Calculations on the reaction 1/2 [Cu(iPr-amd)]2(g) + 7/6 AlCl3(g) → Cu(s) + 7/6 AlCl(g) + CH3CH(CH3)NCHCH3(g) + 2/3 CH2CCH2(g) + HCN(g) + 7/3 HCl(g) (iPr-amd: N,N'-diisopropylacetamidinate) with rev-vdW-DF2 (remark: this method missed its lab check, putting depositions too far uphill) yield a ΔEel for the reaction of 7.45 eV, a Gibbs free energy change at 200 °C for gaseous reactants and products each at 1 bar of 3.51 eV, a Gibbs free energy change at 300 °C for gaseous reactants and products each at 1 bar of 2.79 eV and a Gibbs free energy change at 400 °C for gaseous reactants and products each at 1 bar of 2.08 eV. With optB88-vdW//rev-vdW-DF2, we obtain for the reaction ScBr3(g) + 5/6 Si3H8(g) → ScSi(s) + 3/2 SiBr2(g) + 10/3 H2(g) (remark: this method missed its lab check, putting depositions too far uphill) a ΔEel for the reaction of 2.19 eV, a Gibbs free energy change at 200 °C for gaseous reactants and products each at 1 bar of 0.54 eV, a Gibbs free energy change at 300 °C for gaseous reactants and products each at 1 bar of 0.24 eV and a Gibbs free energy change at 400 °C for gaseous reactants and products each at 1 bar of -0.07 eV.